DFT results

crystal  space group  system  functional  remark  result
amorphous In-Zn oxide (In:Zn = 5:1)  -  O atom (bonded to 3 In and 1 Zn; to 4 In without the defect; 2.80 Å from the defect) at an O vacancy holding one H (charge +1; as H on metal; the missing O was bonded to 1 In and 2 Zn; nearest metals Zn at 1.8 Å, Zn at 1.9 Å, In at 2.0 Å, In at 3.2 Å and In at 3.7 Å)  r2SCAN meta-GGA  not checked against measurements; a learned potential made the glass; without the cell's charged background, about 0.2 eV higher per unit of positive charge; with the core hole its sign may differ  ΔE_B(O 1s, initial state) with respect to the pristine-film O average -0.27 eV; initial-state O 1s core-level binding energy shift relative to the same atom in the defect-free structure -0.09 eV
GaN(10-10) terminated by one F per top Ga and one H per top N, with 1.0 N/nm² substituted by 3 F apiece  -  periodic surface cell, 0.99 nm² in area  r2SCAN+rVV10  a rebuilt layer, which a real surface needn't reach; from a provisional projection  arithmetic mean of the F-Ga ICOHP over added F atoms bonded to 1 Ga -6.85 eV; mean F-Ga bond order (ICOBI) for added F bonded to 1 Ga 0.66
AlCTa2  #194  boron trapped by the aluminum vacancy, B coordination: 4 Al + 6 Ta  r2SCAN+rVV10 on rescaled r2SCAN geometries  not checked against measurements; the lowest interstitial has a host atom off its site, which may take a high barrier to reach; in the undisturbed crystal it would dissolve less, bind to vacancies more strongly and perhaps move faster  vacancy trapping energy of interstitial boron neglecting zero-point energy (positive when trapping is favorable) 1.37 eV; B–vacancy binding energy (relative to interstitial B, positive for attraction, with r2SCAN ZPE correction) 1.45 eV
In-Ga-Zn oxide (amorphous, 4:1:1 metal atomic ratio)  -  In atom (neighbours O at 2.14, 2.21, 2.21, 2.21, 2.28 and 2.29 Å; nearest metal Ga at 3.05 Å; 3.4 Å from the defect) at interstitial H (charge +1; as a hydroxyl; nearest metals Zn at 2.3 Å, Ga at 2.5 Å, In at 2.6 Å, In at 3.4 Å and In at 3.4 Å)  HSE06 ΔSCF on r2SCAN geometries  not checked against measurements; a learned potential made the glass; includes a lasting rearrangement of the glass; without the cell's charged background, about 0.2 eV higher per unit of positive charge  XPS chemical shift ΔE_b of the In 3d level relative to its mean in the defect-free film 0.10 eV